Task: estimate the SevenNet-0 (machine-learned potential) result for a Pt substitutional on Al (site 2 of 2) in D022 Al₃Ta (1 out of 27).
Answer: substitution energy -1.89 eV

Task: estimate the r2SCAN result for I substituting for Cl in Ba2AuO2Cl (R-3m) (1 in 7).
Answer: substitution energy 1.22 eV

Q: What does PBEsol give for Au substituting for Zn (5-fold site) in Ba2MgZn3Ga4 (C222) (1 in 9)?
A: The substitution energy is -0.67 eV.

Task: estimate the r2SCAN result for W substituting for Hf in HfZrCTe (P-3m1) (1 in 8).
Answer: substitution energy 2.89 eV

Q: What does SevenNet-l3i5 (machine-learned potential) give for a Pb substitutional on Sn in Sn₄MoNb (I4/mcm) (1 out of 16)?
A: The substitution energy is 0.63 eV.

Q: What does HSE06 give for a Ca substitutional on Sr (4-fold site) in HfSrO₃ (Cmcm) (1 out of 8)?
A: The substitution energy is 0.13 eV.

Task: estimate the PBEsol result for Si substituting for Al in Ca2AlO4 (I4/mmm) (1 in 5).
Answer: substitution energy -2.06 eV

Task: estimate the r2SCAN result for Ti substituting for In (site 3 of 7) in In7AlP2Sb6 (Pm) (1 in 14) (remark: doubtful).
Answer: substitution energy 0.39 eV

Q: What does r2SCAN give for a Ga substitutional on Al (site 3 of 4) in Al₇Ti₃ (P1̄) (1 out of 21)?
A: The substitution energy is -0.02 eV.

Task: estimate the r2SCAN-L result for a Cl substitutional on C in Zr₂C (C2/m) (1 out of 12) (remark: doubtful: it includes the strain energy of another functional's geometry).
Answer: substitution energy 1.13 eV

Task: estimate the PBEsol result for a Sn substitutional on Sb in SrBa₂Sb₂ (P3̄m1) (1 out of 12).
Answer: substitution energy 1.44 eV

Q: What does SOGGA give for Rh substituting for Pt (site 1 of 2) in VPt3S8 (P-3m1) (1 in 9) (remark: doubtful: it includes the strain energy of another functional's geometry)?
A: The substitution energy is -0.17 eV.

Q: What does HSE06 give for Sb substituting for Pb (site 1 of 4) in Pb4Sn2Se5Te (P3m1) (1 in 12) (remark: doubtful: it includes the strain energy of another functional's geometry)?
A: The substitution energy is 1.51 eV.

Q: What does HSE06 give for Hf substituting for Lu in LuCuO2 (R-3m) (1 in 7) (remark: doubtful: it includes the strain energy of another functional's geometry)?
A: The substitution energy is 2.20 eV.

Task: estimate the vdW-DF3-opt1 result for a Mg substitutional on Pd in kotulskite (PdTe) (1 out of 16).
Answer: substitution energy -0.74 eV

Q: What does PBEsol give for a Nb substitutional on Ta (next to 4 Mo and 4 W) in MoW₃Ta₄ (Pmmm) (1 out of 16)?
A: The substitution energy is 0.12 eV.